DFT results

SG4 gives Y5PtTe4 (space group Fmmm, no. 69) a density of states within about 0.4 eV of the Fermi level of 0.592 states/eV per atom. r2SCAN predicts that Si_Ge in PdNiGe (space group P4/nmm, no. 129) (substituted fraction x = 1/8) has a density of states within about 0.4 eV of the Fermi level of 0.208 states/eV per atom.